Ti3VZnAlC2 [Cm]
functional: hybrid DFT (HSE06)
remark: doubtful: it includes the strain energy of another functional's geometry
energy relative to the composition-weighted average of V4ZnAlC2 and Ti4ZnAlC2 in their P-6m2 forms: -8.119 meV atom⁻¹